Calculated properties

Formula, Symmetry, Theory, Remark, Energy relative to the Cmme structure [meV/atom]
ordered W₀.₅Mo₀.₅, R-3m, PW91, doubtful: it includes the strain energy of another functional's geometry, 390.0
NbW, Cmmm, MACE-MPA-0 (machine-learned potential), -, -14.14